First-principles data

Calculations on the neutral Sn$_\text{Ge}$ defect (site 3 of 11) in Sn$_{3}$Ge$_{11}$Si$_{2}$ [No. 156] (48-atom cell, from the pure elements) with WC (remark: doubtful: it includes the strain energy of another functional's geometry) yield an E$_{f}$ of 0.15 eV.